BaSeO3 [R3m], (11-20) surface
functional: r²SCAN
ionization potential: 4.79 eV

VKO2 [C2/m, No. 12]
functional: r2SCAN+U
net moment: 0.00 μB per atom

VSiB2O6 [R-3, No. 148]
functional: r2SCAN+U
bulk modulus: 192 GPa

dilithium acetylide (Li2C2) [Immm, No. 71]
functional: HSE
calculated least direct gap: 4.68 eV

InCs2Sb2 [Pnma, No. 62], temperature: 300
functional: Boltzmann equation in r2SCAN+rVV10
mean lattice thermal conductivity in r2SCAN with dispersion forces at 300 K: 0.28 W/(m K)
lattice thermal conductivity in its worst direction at 300 K by the Boltzmann equation in r2SCAN: 0.24 W/(m K)
ratio of the best direction's lattice thermal conductivity to the worst's at 300 K by the Boltzmann equation in r2SCAN: 1.30
mean width of the phonons, as a share of their frequency, at 300 K by the Boltzmann equation in r2SCAN: 3.37 %
share of the lattice thermal conductivity that is tunnelling between modes at 300 K by the Boltzmann equation in r2SCAN: 32.83 %

Cu2SiS3 [Imm2, No. 44]
functional: r²SCAN
volume: 17.4 Å³ per atom

SnIn2 [P-3m1, No. 164]
functional: r2SCAN+rVV10
volume: 26.2 Å³ per atom

V5SbO15 [P4/n], (001) surface
functional: r2SCAN+rVV10
surface energy: 0.30 J/m²